First-principles data

Calculations on Fr$_2$Po$_3$Th (C2/m, #12) with r²SCAN+rVV10 yield a mean atoms-in-molecules (AIM) basin volume for Fr of 47.1 Å3, a mean atoms-in-molecules (AIM) basin volume for Th of 26.5 Å3 and a mean atoms-in-molecules (AIM) basin volume for Po of 57.5 Å3. With DFT-r2SCAN, we obtain for tantalum digermanide (I4/mmm, #139) a mean atoms-in-molecules (AIM) basin volume for Ta of 14.9 Å3 and a mean atoms-in-molecules (AIM) basin volume for Ge of 16.7 Å3.